DFT results

VMnIrRh (Pmmm) by RPA@PBEsol (remark: doubtful: it includes the strain energy of another functional's geometry) → heat of formation -0.39 eV atom⁻¹